Calculated properties

formula	space group	case	functional	remark	result
cesium sodium molybdenum chloride (CsNaMoCl6)	P312	-	PBEsol	-	c13 8.87 GPa; c33 14.79 GPa; c44 5.93 GPa; largest atomic spin magnetic moment 1.427 Bohr magnetons; polycrystalline Poisson's ratio ν (Hill average) 0.378; polycrystalline longitudinal sound velocity 2.484 km/s
silver zirconium fluoride (Ag2ZrF6)	P-31m	-	HSE06	doubtful: the cell is unstable against strain in DFT	c44 11.99 GPa; polycrystalline Poisson's ratio ν (Hill average) 0.422; polycrystalline longitudinal sound velocity 3.544 km/s; shear sound speed (polycrystalline) 1.301 km/s; θ_D from elastic constants 173.1 K
Ti3Rh	Fm-3m	-	rSCAN	not the ground state	enthalpy of formation -0.43 eV/atom
Ta-W-Ti compound Ta4W2Ti3	P-3m1	lattice parameters set to Ta4W2Mo3 values	HSE03	-	calculated band gap 0.00 eV
RbBaSrO6I	R3	-	r2SCAN	-	lowest zone-center optical phonon frequency (negative if imaginary) 30.78 cm-1; one-third of the trace of the high-frequency dielectric tensor 2.985; zero-frequency electronic refractive index (directional average) 1.728; birefringence (n_e − n_o) -0.059
YRhH6	R-3m	-	r2SCAN	-	θ_D from elastic constants 509.6 K
Hf-Rh-Zn-Ga compound Hf3Rh6Zn2Ga	Immm	at a pressure of 5 GPa	PBEsol	-	lowest zone-center optical phonon frequency (negative if imaginary) 86.26 cm-1
Al4PAs2Sb	R3m	-	r²SCAN+D4	-	CBM effective mass 0.33 m_0
Ba-Mg-Ag compound BaMg2Ag4	I4/mmm	-	PBEsol	-	enthalpy of formation -0.22 eV/atom
In3GaN4	I-42m	+3% biaxial strain in the (001) plane	r2SCAN	-	volume 14.7 Å^3/atom
cadmium mercury zinc sulfide (CdHg2ZnS4)	Cm	ε_[100] = -1.5%, uniaxial	HISS+SOC	-	calculated minimum direct band gap 1.831 eV; strain energy E_s 1.385 meV per atom; uniaxial stress σ (positive in tension) -1.242 GPa
nickel gallium selenide (NiGa2Se4)	I-42m	-	r2SCAN	-	volume 23.9 Å^3/atom
MnRh2Al3	P4/mmm	-	LDA	-	electronic DOS in a window of about ±0.4 eV centered on the Fermi energy 0.436 states/eV per atom; spin polarization P close to the Fermi level -21.86 %; largest atomic spin magnetic moment 2.051 Bohr magnetons
rubidium cadmium iridium bromide (RbCdIrBr6)	P312	-	HSE06	-	volume 35.4 Å^3/atom
zinc vanadium oxide (Zn3V2O8)	P-1	-	HSE06	without LO-TO splitting	top zone-centre optical mode 943 cm-1
β-SrCN2	-	at a pressure of 4 GPa	HSE06	-	calculated minimum direct band gap 5.548 eV